Computed values

| Formula | Case | Functional | Remark | Relative energy of the final state (zero: separated neutral site and NH$_{3}$ gas molecule) [eV] |
|---|---|---|---|---|
| regular gallium-oxygen bond near the interface of amorphous HfO$_{2}$ on amorphous InGa$_{3}$Zn$_{2}$O$_{8}$ | 2.2 Å into the amorphous InGa3Zn2O8 from interface 1, total charge 0, reaction: Ga-O + NH3 → Ga-NH2 + H-O | HISS | one path at one site in one model; an end point may not be fully relaxed; the end is hardly a minimum; the products have a lower arrangement; not checked against measurements | 1.52 |